DFT results

According to PBE0-D3(BJ)//ωB97X-D3(BJ), the gas-phase dissociative ionization e⁻ + SnH3(NHtBu) → SnH2(NHtBu) + H⁺ + 2 e⁻ (remark: not checked against measurements) has a thermochemical threshold energy at 0 K of 16.53 eV.
According to r²SCAN+rVV10, polar orthorhombic Hf₀.₅Zr₀.₅O₂ (space group 29) with cation-site Y at 12.5% and compensating O vacancies on 3.12% of the O sublattice ((001) film, biaxial strain ε = +2%, one quasi-random cation arrangement in a Hf₁₄Zr₁₄Y₄O₆₂ cell) (remark: not checked against measurements) has a lattice constant a of 5.360 Å, a lattice constant b of 5.181 Å and a lattice constant c of 5.066 Å.
According to HSE, a substitutional Al impurity at the C site (Al(C)) in 3C-carborundum has a distance from the Al atom to its nearest neighbour, C (charge +5) of 1.97 Å, a displacement of the Al atom from the lattice site (charge +5) of 1.60 Å, a distance from the Al atom to its nearest neighbour, C (charge +4) of 2.01 Å, a displacement of the Al atom from the lattice site (charge +4) of 1.52 Å, a distance from the Al atom to its nearest neighbour, C (charge +3) of 2.06 Å and a displacement of the Al atom from the lattice site (charge +3) of 1.42 Å.
According to LAK on r²SCAN geometries, an O atom (bonded to 3 Ga; to 4 Ga without the defect; 3.76 Å from the defect) at an O vacancy (charge 0; the missing O was bonded to 3 Ga; nearest metals Ga at 1.7 Å, Ga at 1.9 Å, Ga at 3.1 Å, Ga at 3.2 Å and Ga at 3.7 Å) in a-Ga₂O₃ (remark: such values missed their lab check; a learned potential made the glass; includes a lasting rearrangement of the glass) has a quadrupole coupling C_Q of ¹⁷O of 3.54 MHz.
At the rev-vdW-DF2 level, CH₃C(CH₃)C(CH₃)CH₃ on the (10-11) surface of ruthenium shows a shortest bond from adsorbate C to surface Ru of 2.22 Å and a longest C-C bond length within the adsorbate of 1.52 Å.
At the r²SCAN level, O trapped at a vacancy of Ir in IrSi (iridium monosilicide) (space group Pnma, No. 62) (O adjacent to 2 Si and 1 Ir) shows a vibrational energy ħω of O in the fixed host (lowest of three modes) of 49 meV, a vibrational energy ħω of O in the fixed host (middle of three modes) of 58 meV and a vibrational energy ħω of O in the fixed host (highest of three modes) of 78 meV.
At the ωB97M-V//r²SCAN+rVV10 level, the ligand transfer F* + SiCl3(CH3) → Cl* + SiFCl2(CH3), which hands Cl to the added Al atom (originally bonded to 5 F) on α-AlF₃(01-12) with one extra AlF₃ formula unit (surface area of 1.92 nm² per cell) (remark: r2SCAN+rVV10 missed its lab check on barriers; a lower path may exist; the barrier may be largely the molecule's release from another site) shows an activation barrier (from the adsorbed state) of 1.60 eV, a transition-state energy (relative to the separated reactants) of 0.80 eV, a reverse barrier (from the adsorbed products) of 2.13 eV and an overall barrier (largest rise from any state to a later one, desorption included) of 1.60 eV.
According to GGA-PBEsol, Ru₈La₃B₆ (space group Fmmm, No. 69) (r2SCAN-optimized geometry with lattice parameters a < b < c) has a product ρλ of resistivity and mean free path (constant mean free path, along a) of 10.7 ×10⁻¹⁶ Ω m², a product ρλ of resistivity and mean free path (constant mean free path, along b) of 19.1 ×10⁻¹⁶ Ω m², a product ρλ of resistivity and mean free path (constant mean free path, along c) of 20.3 ×10⁻¹⁶ Ω m² and a product ρλ of resistivity and mean free path (constant mean free path, from the conductivity's mean over directions) of 15.4 ×10⁻¹⁶ Ω m².
According to HSE06 + Boltzmann transport with a constant relaxation time, PbTi₂C MAX phase (r2SCAN-relaxed structure) (remark: the same calculation in r2SCAN missed its lab check on Hall coefficients for a constant mean free path; so anisotropic that a polycrystal's value can lie far from the mean) has an ordinary weak-field Hall coefficient at 295 K (negative if electron-like) (field along a) of -4.72 ×10⁻¹⁰ m³/C, an ordinary weak-field Hall coefficient at 295 K (negative if electron-like) (field along c) of -1.87 ×10⁻¹⁰ m³/C and an ordinary weak-field Hall coefficient at 295 K (negative if electron-like) (averaged over directions) of -3.77 ×10⁻¹⁰ m³/C.
At the transition-state theory on rev-vdW-DF2//r²SCAN+rVV10 level, the etch step (*O)2Si(OH)2 + H2O(g) → (*O)Si(OH)3 + *OH (H2O breaking the Si-O back bond) on OH-terminated α-quartz SiO₂(0001) (9.7 geminal silanols/nm²) (surface area of 1.44 nm² per cell) (remark: r2SCAN+rVV10 missed its lab check on barriers) shows a log10 of the rate of crossing the barrier in s⁻¹ (from the gas at 1 Torr, per free site, 25 °C) of -21.8, a log10 of the rate of crossing the barrier in s⁻¹ (from the gas at 1 Torr, per free site, 250 °C) of -11.6, a log10 of the rate of crossing the barrier in s⁻¹ (from the gas at 1 Torr, per free site, 600 °C) of -6.1, a log10 of the rate constant of crossing the barrier in s⁻¹ (from the adsorbed state, 25 °C) of -19.0, a log10 of the rate constant of crossing the barrier in s⁻¹ (from the adsorbed state, 250 °C) of -5.6 and a log10 of the rate constant of crossing the barrier in s⁻¹ (from the adsorbed state, 600 °C) of 1.5.
At the scalar-relativistic r²SCAN level, an isolated Br⁰–Hg⁰ atom pair (lowest-energy spin-unrestricted solution found) shows a net number of unpaired spins (1.4 Å apart) of 1, a net number of unpaired spins (1.5 Å apart) of 1, a net number of unpaired spins (1.6 Å apart) of 1, a net number of unpaired spins (1.8 Å apart) of 1, a net number of unpaired spins (2 Å apart) of 1 and a net number of unpaired spins (2.2 Å apart) of 1.
At the transition-state theory on optB88-vdW//r²SCAN+rVV10 level, bis(ethylcyclopentadienyl)ruthenium adsorbed on a full inhibitor layer of butanal (bound by butanal → C4H7O* + ½ H2; 4.0 per nm²) on clean (110) surface of tungsten (A = 1.48 nm² per cell) (remark: not checked against measurements; with estimated vibrations) shows a Arrhenius activation energy of molecular desorption (250 °C) of 0.77 eV, a log10 of the rate constant of molecular desorption in s⁻¹ (150 °C) of 9.1, a log10 of the rate constant of molecular desorption in s⁻¹ (250 °C) of 10.8 and a log10 of the rate constant of molecular desorption in s⁻¹ (350 °C) of 12.0.
At the vdW-DF2 level, Ta(110) with adsorbed SiH₃(NiPr₂) and no other surface species or termination layer (adsorbed as the whole molecule, 0.81 per square nanometre) (remark: at best metastable, as a reacted form is lower in r2SCAN+rVV10) shows a shortest bond from adsorbate Si to surface Ta of 2.70 Å.
According to PBE0-D3(BJ)/SMD//B3LYP-D4, oxidative attack by peroxyacetic acid on the Ge–H bond of GeF₃-H in aqueous medium (extra explicit H2O: 3, etchant: 1 mol/L, reaction type: multistep oxidation) (remark: this method missed its lab check) has a Gibbs energy of the reactant complex relative to the separated reactants (25 °C) of 32.8 kJ/mol, a Gibbs energy of the first intermediate relative to the separated reactants (adduct, 25 °C) of 10.5 kJ/mol, a Gibbs energy of the second transition state relative to the separated reactants (Ge-O forms, 25 °C) of 32.1 kJ/mol, a Gibbs energy of the second intermediate relative to the separated reactants (adduct, 25 °C) of 22.3 kJ/mol, a Gibbs energy of the third transition state relative to the separated reactants (Ge-O forms, H-O forms, Ge-H breaks, O-O breaks and 2 H transfers, 25 °C) of 91.4 kJ/mol and a Gibbs energy of the product complex relative to the separated reactants (25 °C) of -380.5 kJ/mol.
At the RPBE//rev-vdW-DF2 level, (CH₃)₃CN on the (111) surface of molybdenum (remark: the same calculation in rev-vdW-DF2 missed its lab check) shows a formation energy (against CH4(g), NH3(g) and H2(g)) of 3.45 eV.
At the r²SCAN level, an In atom (bonded to 6 O; 3.84 Å from the defect) at interstitial H (charge -1; as a hydroxyl; nearest metals In at 2.3 Å, Zn at 2.3 Å, In at 2.4 Å, In at 2.5 Å and In at 2.9 Å) in indium zinc oxide (amorphous, 2 In per 1 Zn) (remark: such values missed their lab check, which had only other elements; a learned potential made the glass; it may ionize in a larger cell; metals trap two of the electrons, and in HSE06 such forms are almost never as stable as charge +1; includes a lasting rearrangement of the glass) shows a quadrupole coupling C_Q of ¹¹⁵In of 255 MHz and a field-gradient asymmetry η of 0.83.
At the r²SCAN level, a free-standing 0.44 nm thick (11-20) film of WC (tungsten monocarbide) (space group P-6m2, No. 187) (3 atomic layers thick, [0001] transport at 300 K, states projected onto atom-centered spheres) (remark: magnetic here, unlike the bulk, perhaps spuriously; functionals differ widely on its moments; another spin state competes) shows a share of the ballistic conductance (layer 1 from the top, W/C) of 37.6 % and a share of the ballistic conductance (layer 2 from the top, W/C) of 24.8 %.
According to optB86b-vdW on r²SCAN geometries, interstitial Al (Alᵢ) diffusion in W₂C (tungsten hemicarbide) (space group P-31m, No. 162) (remark: not checked against measurements) has a migration barrier (within the (001) plane) of 1.05 eV, a migration barrier (in all three dimensions) of 2.31 eV and a solution energy at the highest saddle (against bulk Al) of 5.50 eV.
At the r²SCAN + T-matrix and Boltzmann transport level, Ag on C's site in C (space group Fd-3m) (neutral, 3 unpaired electrons, 1e20 defects/cm³) (remark: this method missed its lab check; leaves out scattering by the defect's spin or reorientation) shows a mean phonon-defect scattering rate (4 THz) of 16 ns⁻¹, a mean phonon-defect scattering rate (6 THz) of 480 ns⁻¹, a mean phonon-defect scattering rate (8 THz) of 46 ns⁻¹, a mean phonon-defect scattering rate (12 THz) of 47 ns⁻¹, a mean phonon-defect scattering rate (16 THz) of 100 ns⁻¹ and a mean phonon-defect scattering rate (24 THz) of 110 ns⁻¹.
According to LAK on r²SCAN geometries, a Ga atom (bonded to 5 O; to 6 O without the defect; 2.25 Å from the defect) at an O vacancy (charge +2; the missing O was bonded to 4 Ga; nearest metals Ga at 2.1 Å, Ga at 2.1 Å, Ga at 2.1 Å, Ga at 2.2 Å and Ga at 3.3 Å) in amorphous In-Ga oxide (In:Ga = 1:2) (remark: such values missed their lab check; a learned potential made the glass) has a quadrupole coupling C_Q of ⁷¹Ga of -12.2 MHz.
At the CCSD(T)//ωB97X-D3(BJ) level, cleavage of the InF₂(CO)–F bond in gas-phase InF₃(CO) (remark: not checked against measurements) shows a bond dissociation energy at 0 K of 4.70 eV.
At the B2GP-PLYP-D3(BJ)//ωB97X-D3(BJ) level, the gas-phase ion-pair formation e⁻ + MoCl5(NHMe2) → MoCl4(NHMe2)⁺ + Cl⁻ + e⁻ (remark: not checked against measurements) shows a thermochemical threshold energy at 0 K of 6.42 eV.
At the DD-RSH-CAM level, interstitial Ag (Agᵢ) in hexagonal lanthanum sesquioxide (remark: a lower state may be missing; less sure for a partly filled d or f shell; r2SCAN misplaces the host's 4f levels; a charge may not be stable; the host's gap may be too wide; this method missed its lab check) shows a transition level above valence band (+3/+2) of 1.12 eV, a transition level below conduction band (+3/+2) of 5.16 eV, a transition level above valence band (+2/+1) of 1.29 eV and a transition level below conduction band (+2/+1) of 5.00 eV.
At the GGA-PBEsol level, interstitial Si (Siᵢ) in cubic boron monoarsenide (charge state +2) (remark: from a small supercell, whose images affect the defect strongly) shows an on-site force constant of Si (in any direction) of 13.2 eV/Å².